Simulation summary

- D022 NbAl3, Be_Al defect (site 1 of 2), doped with 3.7% beryllium: HISS density of states within about 0.4 eV of the Fermi energy 0.163 states/eV per atom
- MnCo2Sn (P4/mmm), neutral V_Sn defect, simulation box of 32 atoms: PBEsol density of states within about 0.4 eV of the Fermi energy 0.867 states/eV per atom, spin polarisation near the Fermi level 15.13 %, total spin magnetic moment of the cell 37 Bohr magnetons, max. atomic spin moment ms 3.146 Bohr magnetons
- Cr2Rh (Fd-3m), vanadium on the Cr site, substitution level 1/16: HSE12s density of states within about 0.4 eV of the Fermi energy 0.382 states/eV per atom
- HfZrNb2S8 (C2/m), Br_S defect (site 1 of 4), substitution level 1/16: r²SCAN+D3(BJ) density of states within about 0.4 eV of the Fermi energy 0.259 states/eV per atom
- BaAu2Ga2 (I4/mmm), neutral V_Ga defect, simulation box of 25 atoms: r²SCAN+SOC density of states within about 0.4 eV of the Fermi energy 0.508 states/eV per atom
- PdPtNiTe6 (P312): vdW-DF-cx density of states within about 0.4 eV of the Fermi energy 0.490 states/eV per atom
- CrCo2GaC (P4/mmm): PBEsol density of states within about 0.4 eV of the Fermi energy 0.781 states/eV per atom, spin polarisation near the Fermi level -25.43 %, max. atomic spin moment ms 1.082 Bohr magnetons
- NbWMo2Se8 (Imm2), neutral V_Se defect (site 3 of 4), simulation box of 24 atoms: HLE17 density of states within about 0.4 eV of the Fermi energy 0.411 states/eV per atom
- Mo3VS4Se4 (Imm2): SG4 density of states within about 0.4 eV of the Fermi energy 0.317 states/eV per atom
- Pd9Ag2Sn (P4/mmm), Cd_Sn defect, substitution level 1/4: HSE06 density of states within about 0.4 eV of the Fermi energy 0.609 states/eV per atom
- Sc4Si3 (I-43d), neutral B interstitial, 28-atom cell: r2SCAN density of states within about 0.4 eV of the Fermi energy 0.420 states/eV per atom
- AgCr4MnSe8 (I-4m2), As_Se defect (next to 3 Cr and 1 Mn), substitution level 1/16: TM density of states within about 0.4 eV of the Fermi energy 0.278 states/eV per atom, spin polarisation near the Fermi level 76.68 %, total spin magnetic moment of the cell 31 Bohr magnetons, max. atomic spin moment ms 4.146 Bohr magnetons
- HfPTe (C2/m), neutral P_i defect, simulation box of 30 atoms: r²SCAN+SOC density of states within about 0.4 eV of the Fermi energy 0.236 states/eV per atom
- Y3WO7 (C2221), neutral V_W defect, simulation box of 44 atoms: PBEsol density of states within about 0.4 eV of the Fermi energy 0.412 states/eV per atom
- La2TiIr4Ge3 (P-4m2): optB88-vdW (remark: doubtful: the average over energy may be far from the value at the Fermi level itself, and can even change the other way) density of states within about 0.4 eV of the Fermi energy 0.672 states/eV per atom
- Sc4IrPt2Zn (R-3m), neutral V_Zn defect, simulation box of 32 atoms: r2SCAN density of states within about 0.4 eV of the Fermi energy 0.484 states/eV per atom
- PtPd2Ag6 (C2/m): WC density of states within about 0.4 eV of the Fermi energy 0.339 states/eV per atom
- ScCoFeSi2 (I-4m2): LDA density of states within about 0.4 eV of the Fermi energy 0.637 states/eV per atom
- Ta5VC3 (P3m1): HSE12 density of states within about 0.4 eV of the Fermi energy 0.223 states/eV per atom
- InAlPSb (P3m1), neutral Sb_In defect, simulation box of 36 atoms: vdW-DF3-opt1 density of states within about 0.4 eV of the Fermi energy 0.135 states/eV per atom
- TaRuCoZn (F-43m), Fe substituting for Ru, 1 in 8: r²SCAN+rVV10 density of states within about 0.4 eV of the Fermi energy 0.234 states/eV per atom
- MgTi5N6 (C2/m): HSE06 density of states within about 0.4 eV of the Fermi energy 0.237 states/eV per atom
- FeNi14Si (P4/mmm), neutral Ni vacancy (site 3 of 5), 32-atom cell: PBEsol density of states within about 0.4 eV of the Fermi energy 1.291 states/eV per atom, spin polarisation near the Fermi level -47.32 %, total spin magnetic moment of the cell 18.03 Bohr magnetons, max. atomic spin moment ms 2.740 Bohr magnetons
- Si7C3Ge4 (Cm), neutral V_Si defect (site 7 of 7), simulation box of 42 atoms: r2SCAN density of states within about 0.4 eV of the Fermi energy 0.168 states/eV per atom
- D019 WIr3 (P63/mmc): optB86b-vdW density of states within about 0.4 eV of the Fermi energy 0.568 states/eV per atom
- MgCu2SbS4 (I-42m), neutral V_Cu defect, simulation box of 32 atoms: LDA density of states within about 0.4 eV of the Fermi energy 0.317 states/eV per atom
- Hf4Ti3CN6 (R3m), Sn substituting for Ti (site 1 of 3), 8.33% Sn: r2SCAN density of states within about 0.4 eV of the Fermi energy 0.329 states/eV per atom
- TaW2MoSe8 (Cm), Te substituting for Se (site 8 of 8), 6.25% Te: r²SCAN+D3(BJ)-ATM (remark: doubtful: the cells may differ in a second way, such as a distortion that only some of them made, so their differences needn't come from the stated change) density of states within about 0.4 eV of the Fermi energy 0.210 states/eV per atom
- Zr7Te (Fm-3m): LDA density of states within about 0.4 eV of the Fermi energy 1.219 states/eV per atom
- Pt2AgSe4 (I41/amd), Sb_Pt defect, substitution level 1/8: HISS density of states within about 0.4 eV of the Fermi energy 0.335 states/eV per atom
- MgScS2 (R-3m): r2SCAN density of states within about 0.4 eV of the Fermi energy 0.433 states/eV per atom
- La5Si2Te (Fmmm), neutral Te_Si defect (site 1 of 2), simulation box of 32 atoms: SCAN+rVV10 density of states within about 0.4 eV of the Fermi energy 1.074 states/eV per atom